First-principles data

Calculations on the gas-phase dissociative electron attachment e⁻ + SiCl2(SH) → SiCl2 + SH⁻ with ωB97M-V//ωB97X-D3(BJ) (remark: not checked against measurements) yield a 0 K thermochemical limit for the reaction of -0.40 eV.
Calculations on electron-impact ion-pair formation from gas-phase InH₃(PH₃) giving InH₂(PH₃)⁺ and H⁻ with CCSD(T)//ωB97X-D3(BJ) (remark: not checked against measurements) yield a 0 K thermochemical limit for the reaction of 8.22 eV.
Calculations on the gas-phase dissociative electron attachment e⁻ + Hf(NMe2)3(NEtMe) → Hf(NMe2)2(NEtMe)⁻ + NMe2 with ωB97M-V//ωB97X-D3(BJ) (remark: not checked against measurements) yield a 0 K thermochemical limit for the reaction of 4.07 eV.
With r2SCAN-D4//ωB97X-D3(BJ), we obtain for the process InF₂(OH)(g) + e⁻ → InF(OH)(g) + F⁺(g) + 2e⁻ (remark: not checked against measurements) a 0 K thermochemical limit for the reaction of 21.89 eV.
Calculations on the gas-phase dissociative electron attachment e⁻ + SiCl3(OMe) → SiCl2(OMe)⁻ + Cl with B2GP-PLYP-D3(BJ)//ωB97X-D3(BJ) (remark: not checked against measurements) yield a 0 K thermochemical limit for the reaction of 2.26 eV.
Calculations on dissociative ionization of gaseous Ru(CO)₄(NH₃) by electron impact to give Ru(CO)₄ + NH₃⁺ + 2 e⁻ with PBE0-D3(BJ)//ωB97X-D3(BJ) (remark: not checked against measurements) yield a 0 K thermochemical limit for the reaction of 10.93 eV.
Calculations on the gas-phase ion-pair formation e⁻ + TeH(tBu) → Te(tBu)⁺ + H⁻ + e⁻ with B2GP-PLYP-D3(BJ)//ωB97X-D3(BJ) (remark: not checked against measurements) yield a 0 K thermochemical limit for the reaction of 10.03 eV.
With PBE0-D3(BJ)//ωB97X-D3(BJ), we obtain for the gas-phase ion-pair formation e⁻ + BH2(OEt) → BH(OEt)⁺ + H⁻ + e⁻ (remark: not checked against measurements) a 0 K thermochemical limit for the reaction of 9.95 eV.
Calculations on the gas-phase ion-pair formation e⁻ + WOCl4(PMe3) → WOCl3(PMe3)⁺ + Cl⁻ + e⁻ with PBE0-D3(BJ)//ωB97X-D3(BJ) (remark: not checked against measurements) yield a 0 K thermochemical limit for the reaction of 5.98 eV.
With PBE0-D3(BJ)//ωB97X-D3(BJ), we obtain for the gas-phase dissociative electron attachment e⁻ + MeNH2 → CH3 + NH2⁻ (parent molecule: methylamine) (remark: not checked against measurements) a 0 K thermochemical limit for the reaction of 2.96 eV.
With CCSD(T)//ωB97X-D3(BJ), we obtain for the gas-phase dissociative electron attachment e⁻ + NEtMe → MeN=CH2 + CH3⁻ (parent molecule: ethylmethylaminyl radical) (remark: not checked against measurements) a 0 K thermochemical limit for the reaction of 0.89 eV.
With ωB97M-V//ωB97X-D3(BJ), we obtain for the gas-phase dissociative ionization e⁻ + Y(MeCp) → Y + MeCp⁺ + 2 e⁻ (remark: not checked against measurements; a ground state's spin is unsure; an atom's spin-orbit lowering may be too small) a 0 K thermochemical limit for the reaction of 11.98 eV.
With PBE0-D3(BJ)//ωB97X-D3(BJ), we obtain for the gas-phase DEA reaction TiI₃ + e⁻ → TiI₂ + I⁻ (remark: not checked against measurements) a 0 K thermochemical limit for the reaction of -0.06 eV.
With PBE0-D3(BJ)//ωB97X-D3(BJ), we obtain for the gas-phase ion-pair formation e⁻ + HfCl2(OMe) → HfCl(OMe)⁺ + Cl⁻ + e⁻ (remark: not checked against measurements) a 0 K thermochemical limit for the reaction of 8.39 eV.
With PBE0-D3(BJ)//ωB97X-D3(BJ), we obtain for the process AsCl₃(g) + e⁻ → AsCl₂(g) + Cl⁺(g) + 2e⁻ (remark: not checked against measurements) a 0 K thermochemical limit for the reaction of 16.13 eV.
With PBE0-D3(BJ)//ωB97X-D3(BJ), we obtain for the gas-phase dissociative ionization e⁻ + SiH2(NCMe) → SiH2 + MeCN⁺ + 2 e⁻ (NCMe: acetonitrile) (remark: not checked against measurements) a 0 K thermochemical limit for the reaction of 12.86 eV.